DFT results

- 4H-SiC (P63mc), interstitial N next to interstitial O, 4H polytype, charge +2, spin 1/2, about Cs symmetry: PBEsol on HSE06 geometries net spin magnetization summed over all C sites 0.51 electrons, net spin magnetization summed over all N sites 0.26 electrons, net spin magnetization summed over all O sites 0.02 electrons, net spin magnetization summed over all Si sites 0.22 electrons